{"compound": "TiMnPdCd", "space_group": "Pmmm", "method": "PET-OMat-S (machine-learned potential)", "remark": "doubtful: the cell and its end members may not have kept one structure", "energy of mixing from TiMn2Cd and TiPd2Cd in the P4/mmm structure [meV/atom]": 3.876}
{"compound": "Ti₂Mn₃PdCd₂ intermetallic", "space_group": "Fmmm", "method": "PBEsol", "remark": "doubtful: the cell and its end members may not have kept one structure", "energy of mixing from TiMn2Cd and TiPd2Cd in the P4/mmm structure [meV/atom]": 6.820}